HSE06-D3(BJ)//r²SCAN+rVV10 predicts that the reaction O-Hf(C5H5)(NMe2)2* + H2O → O-Hf(C5H5)(NMe2)(OH)* + HNMe2 (co-reactant's ligand exchange; following O-H* + HfCp(NMe2)3 → O-Hf(C5H5)(NMe2)2* + HNMe2; the grafted Hf is bonded to two O of the surface) on hydroxylated monoclinic HfO2(-111), with 2.3 terminal OH and 2.3 bridging OH per nm² (1.31 nm² cell) (remark: not checked against measurements; includes a rearrangement after desorption) has an energy cost of desorbing the gaseous product from the surface of -1.04 eV.
LAK on r²SCAN geometries predicts that an O atom (bonded to 1 In, 1 Ga and 2 Zn at 1.89 to 2.17 Å) in InGaZnO4 (amorphous, quench rate = 3 K/ps) (defect-free, quenched sample 5) (remark: such values missed their lab check; a learned potential made the glass) has an oxygen-17 quadrupolar coupling C_Q of -2.52 MHz.
PBEsol on r²SCAN geometries gives Mo on Ti's site in amorphous Ti42C17N41 (mean over sites) (remark: not checked against measurements; a learned potential made the glass) an E_f of the substitutional defect relative to bulk Mo and bulk Ti of 2.08 eV.
rev-vdW-DF2 gives the reaction CH3NCH* → CH3N* + CH* on Al/Rh-terminated RhAl(110) (remark: this method missed its lab check) an E_TS − E_IS, with the adsorbed reactant as initial state of 1.52 eV.
ωB97M-V//r²SCAN+rVV10 predicts that HBr on bare, buckled-dimer Si0.5Ge0.5(100) with p(2×2) periodicity (coverage 0.82 per nm², intact) (remark: the same calculation in r2SCAN+rVV10 missed its lab check; one random arrangement of the alloy; at best metastable, as a reacted form is lower in r2SCAN+rVV10) has an energy of adsorption, negative when adsorption is favorable of -0.29 eV.
r²SCAN+rVV10 gives wurtzite AlN with Y on 33.3% of the cation sites ((0001) film at +2% biaxial strain, one quasi-random Al32Y16N48 cell) an average Bader charge of Al of 2.48 e, an average Bader charge of Y of 1.97 e and an average Bader charge of N of -2.31 e.
r²SCAN-D4//ωB97X-D3(BJ) gives cleavage of the ZrCl2(NH2)–Cl bond in gas-phase ZrCl3(NH2) (remark: not checked against measurements) a bond dissociation energy at 0 K of 4.99 eV.
rev-vdW-DF2 predicts that the reaction SiCl3CH3* → SiCl2CH3* + Cl* on Ru/Si-terminated CsCl-type RuSi(110) (remark: this method missed its lab check; DFT didn't follow the whole path) has an E_TS − E_IS, with the adsorbed reactant as initial state of 0.65 eV and an energy of the activated complex relative to the reactant in the gas phase of 0.18 eV.
PBEsol predicts that a 4-atom Al cluster on Ru(0001), with a full layer of H in fcc hollows (unreacted with the surface) (remark: the same calculation in r2SCAN+rVV10 missed its lab check; a larger cell may hold a lower, longer shape; rests on an intact structure that is metastable against reacting with the surface) has an energy of the heaped or upright form less the flat-lying form of 0.47 eV.
HSE06 on r²SCAN geometries gives a hydroxyl's O at interstitial H (charge -1; with two electrons trapped on metals) in amorphous In-Ga-Zn oxide (In:Ga:Zn = 2:1:2) (remark: such values missed their lab check; a learned potential made the glass; most sites may ionize in a larger cell; some sites aren't minima in HSE06; most sites include a lasting rearrangement of the glass; most sites are probably less stable than at charge +1) a ¹⁷O NMR quadrupolar coupling magnitude abs(C_Q), averaged over the 3 sites with 1 O–In and 2 O–Zn bonds each of 5.61 MHz.
r²SCAN+rVV10 predicts that a shorted capacitor of wurtzite Ga0.67Sc0.33N (0001) between N-ended TiN(111) electrodes (8 cation planes thick, ordered alloy with zigzag chains of the rarer cation, rock-salt TiN strained to fit the film, abrupt single-domain model) (remark: the same calculation in HSE06 missed its lab check) has an n-type Schottky barrier with polarisation pointing away from the interface of 2.86 eV, a Φ_n (P pointing toward the interface) of 2.25 eV, an E_F − E_V at the interface that the polarisation points away from of 0.58 eV and a depth of the valence-band maximum below the electrode Fermi level (P toward the interface) of 1.19 eV.
a collision-limit estimate on r²SCAN-D4//PBE0-D3(BJ) predicts that the gas-phase reaction CrO2Me2 → CrO2Me + Me (remark: not checked against measurements) has a common logarithm of an upper bound on the high-pressure-limit rate constant in s⁻¹ at 200 °C of -7.6, a common logarithm of an upper bound on the high-pressure-limit rate constant in s⁻¹ at 300 °C of -3.0 and a common logarithm of an upper bound on the high-pressure-limit rate constant in s⁻¹ at 400 °C of 0.1.
r2SCAN predicts that H_i–H_i in beta-trisilicon tetranitride [P63/m, No. 176] (charge 0) has a mean QTAIM charge q(N) of 3 atoms 2.5 Å from the centre of the defect of -2.31 e, a mean QTAIM charge q(Si) of 3 atoms 2.7 Å from the centre of the defect of 3.08 e, a mean QTAIM charge q(N) of 6 atoms 2.8 Å from the centre of the defect of -2.31 e, a mean QTAIM charge q(Si) of 2 atoms 3.1 Å from the centre of the defect of 3.08 e and a net atomic charge from Bader analysis for one Si atom 3.9 Å from the center of the defect of 3.08 e.
scalar-relativistic r²SCAN predicts that the Fe + Ru system (two neutral atoms in free space) (lowest electronic state found, spin-unrestricted) (remark: spin-contaminated, so the true ground state's may differ) has a twice the total spin projection (2S_z) at 1.2 Å of 0.00, a twice the total spin projection (2S_z) at 1.3 Å of 0.00 and a twice the total spin projection (2S_z) at 1.4 Å of 0.00.
r²SCAN+rVV10 gives a surface O atom (bonded to H and 2 Al, and to Ti of the adsorbate; donating 2 H bonds to O; level with the adsorbate-free surface's top heavy atom; one of 3 alike) beside intact adsorbed TiCl4 on hydroxylated α-Al2O3(0001) surface with 15.3 bridging OH groups per nm² (coverage 0.73 per nm²) a r(O-H) of 0.98 Å, an O-Al bond length (min) of 1.88 Å, a d_max(O–Al) of 1.99 Å, a surface–adsorbate O–Ti bond length of 2.18 Å and a minimum hydrogen–acceptor distance in hydrogen bonds donated to oxygen of 2.07 Å.
r²SCAN+rVV10//rev-vdW-DF2 gives Al(CH3)2* + TiBr4* → Al(CH3)2Br* + TiBr3* on Al3Ti(110) (Al termination) (remark: this method puts whole depositions too far uphill; may include the slab's own magnetism; the program warned about an electronic state; an adsorbate has partly split) a surface reaction energy ΔE, each adsorbate in its own cell of 0.22 eV.
r²SCAN+rVV10 predicts that polar orthorhombic ZrO2 with Ce substituting for 6.25% of the cations ((111) film at +2% biaxial strain, one quasi-random Zr30Ce2O64 cell, single domain, axis 1 the long one and 3 along the polarization as counted from fluorite) (remark: not checked against measurements) has an elastic stiffness constant C11 of 289 GPa, an elastic stiffness constant C22 of 363 GPa, an elastic stiffness constant C33 of 360 GPa, an elastic stiffness constant C23 of 114 GPa, an elastic stiffness constant C13 of 80 GPa and an elastic stiffness constant C12 of 105 GPa.
ωB97M-V//ωB97X-D3(BJ) gives the reaction Co(CO)(NO)(g) + e⁻ → Co(CO)⁻(g) + NO(g) (remark: not checked against measurements; spin-contaminated) a 0 K thermochemical limit for the reaction of 1.28 eV.
LAK gives F on O's site in a stack of amorphous SiO2 between TiN(001) electrodes with 1.7 more O per nm² (9.0 Å from the electrode's outer plane at interface 1, in the amorphous SiO2, at a site bonded to 2 Si, 8.6×10¹³ per cm²) (remark: one site in one model; the defect moves or rebonds away from this site) an equilibrium defect charge state at the electrode's Fermi level of 0.00 e, an electrons donated by the defect to the electrode (Bader) of 0.01 and a Bader effective charge of the F atom (negative = electrons gained) of -0.88 e.
HSE06 on r²SCAN geometries predicts that an O atom (bonded to 3 In and 1 Zn; 3.85 Å from the defect) at interstitial H (charge +1; as a hydroxyl; nearest metals In at 2.3 Å, In at 2.5 Å, In at 2.6 Å, Ga at 2.6 Å and In at 3.2 Å) in amorphous mixed oxide of indium, gallium and zinc in the atomic proportions 5:1:3 (remark: such values missed their lab check; a learned potential made the glass; the sign means little, as η is near 1) has an oxygen-17 quadrupolar coupling C_Q of -1.47 MHz.
PBE0-D3(BJ)//ωB97X-D3(BJ) predicts that the gas-phase abstraction reaction of H atoms with AlH(CH3)2 to give Al(CH3)2 and H2 (remark: the same calculation in ωB97M-V missed its lab check on activation energies) has a doublet TS enthalpy relative to isolated reactants (T = 298 K) of -52.8 kJ/mol.
r²SCAN+rVV10 predicts that tetragonal (P42/nmc) Hf0.5Zr0.5O2 with La on 3.12% of the cation sites, Gd on 3.12% of the cation sites and compensating vacancies on 1.56% of the O sites (stress-free, one quasi-random Hf15Zr15LaGdO63 cell) (remark: the tetragonal cell is distorted, and is tetragonal only on average; the cell is held, and may deform if free) has a ⟨Z*⟩ of La of 4.17 e, a ⟨Z*⟩ of Hf of 5.25 e, a ⟨Z*⟩ of Zr of 5.35 e, a ⟨Z*⟩ of Gd of 4.07 e and a ⟨Z*⟩ of O of -2.66 e.
RPBE on r²SCAN+rVV10 geometries gives single Co atom on suspended single-layer GaSe with one V_Se in the top face (remark: the same calculation in r2SCAN+rVV10 missed its lab check) a binding energy at the most stable site, relative to the free atom (positive = bound) of 4.38 eV, an energy of the transition state for crossing the sheet, with the free atom as zero of -1.79 eV, a relative energy of the deepest site (zero: adatom on pristine sheet) of -2.75 eV and an energy of the penetration transition state referenced to the adatom on the pristine sheet of -0.16 eV.
DD-PBE0 on HSE06 geometries gives N_i–Ge_Si in Si (elemental silicon) (charge 0, spin 1/2, about Cs symmetry, nucleus: N with 3 Si at 1.73 to 1.77 Å, part of the defect, 1.73 Å from the atom with the most spin) (remark: rough, as it's sensitive to the k-mesh) an isotropic hyperfine parameter A_iso of ¹⁴N of 4.79 MHz and an axial part b of the ¹⁴N hyperfine interaction (A∥ = a_iso + 2b) of 0.90 MHz.